r²SCAN with semicore states run on amorphous InGaZnO4 quenched at 270 K/ps, Ga atom (bonded to 4 O at 1.81 to 1.91 Å) (the lower in coupling of 2 such), pristine, quenched model 6 (remark: such values missed their lab check; a learned potential made the glass) finished: C_Q(⁷¹Ga) = 13.5 MHz